DFT results

Formula, Space group, System, Functional, Strain along the (0001) plane normal [%]
9R-barium metasilicate, -, +0.75% biaxial strain in the (0001) plane, HSE06, -0.149
ZrNi2Ge, "P63/mmc, No. 194", +2.4% biaxial strain in the (0001) plane, r2SCAN, -1.645
TaWMo2Se8, "P-6m2, No. 187", -3% biaxial strain in the (0001) plane, r²SCAN+rVV10, 1.285
Ba2PtCu, "R3m, No. 160", -1.5% biaxial strain in the (0001) plane, r2SCAN, 0.715
Mn2Rh3Sb, "P-3m1, No. 164", -3% biaxial strain in the (0001) plane, PBEsol, 2.951
Hf2V3Rh, "R-3m, No. 166", -1% biaxial strain in the (0001) plane, r2SCAN, 1.004
bismuth trisulfide, "P31c, No. 159", +0.8% biaxial strain in the (0001) plane, HSE06, -0.115
Hf2Nb2WC5, R3m, -0.8% biaxial strain in the (0001) plane, r2SCAN, 0.497
Ba3Mg2Cu2Bi4, "P-3m1, No. 164", -2% biaxial strain in the (0001) plane, r2SCAN, 1.303
UCoAl, "P-62m, No. 189", +2.25% biaxial strain in the (0001) plane, PBEsol, -2.137
87R-carborundum, "R3m, No. 160", +1.6% biaxial strain in the (0001) plane, HSE06, -0.309
Nb3MoN4, "P-6m2, No. 187", +0.5% biaxial strain in the (0001) plane, r2SCAN, -0.276
W2Co3Ni3, "R32, No. 155", +1.5% biaxial strain in the (0001) plane, r2SCAN, -1.442
Zr3O, "P6322, No. 182", +0.5% biaxial strain in the (0001) plane, r2SCAN, -0.355
Zr2NiSbP, "P63/mmc, No. 194", +2.4% biaxial strain in the (0001) plane, r2SCAN, -3.170
HfZr2Se6, "P-31c, No. 163", +1% biaxial strain in the (0001) plane, r²SCAN+D3(BJ), -0.461
La3LuSc2O9, "P3m1, No. 156", -2% biaxial strain in the (0001) plane, HSE06, 2.317
Zr2InN, "P63/mmc, No. 194", +1.6% biaxial strain in the (0001) plane, r2SCAN, -1.268
Co2Pt, "P-3m1, No. 164", +1% biaxial strain in the (0001) plane, PBEsol, -0.672
SrCu2GeSb2, P-3m1, -1% biaxial strain in the (0001) plane, r2SCAN, 1.454
Hf2MnCo3, "R-3m, No. 166", -1% biaxial strain in the (0001) plane, PBEsol, 0.779
ScHf2Fe9, "R-3m, No. 166", +4.5% biaxial strain in the (0001) plane, PBEsol, -3.100
Y3Ni2Ag3, "P-62m, No. 189", +1% biaxial strain in the (0001) plane, r2SCAN, -1.136
Pt2Se3, "R-3m, No. 166", -1% biaxial strain in the (0001) plane, r²SCAN+D3(BJ), 1.574